Computed values

We ran DFT-r2SCAN on Ir₂RbAs₂ (space group I4/mmm, #139) and found that its calculated density is 9.04 g/cm^3, its energy relative to the most stable decomposition products is -103 meV/atom, its cohesive energy (E_coh) is 4.69 eV atom⁻¹ and its DOS at the Fermi level is 0.25 per eV per atom.

We ran r2SCAN+rVV10 on TiO₅Se (space group P2₁/c, #14) and found that its calculated density is 3.87 g/cm^3, its energy relative to the most stable decomposition products is 41 meV/atom and its cohesive energy (E_coh) is 4.89 eV atom⁻¹.

We ran DFT-PBEsol on TaNdO₄ (space group P2₁, #4) and found that its calculated density is 8.17 g/cm^3.

We ran DFT-PBEsol on Al₂CaC₂ (space group P-3m1, #164) and found that its calculated density is 3.06 g/cm^3.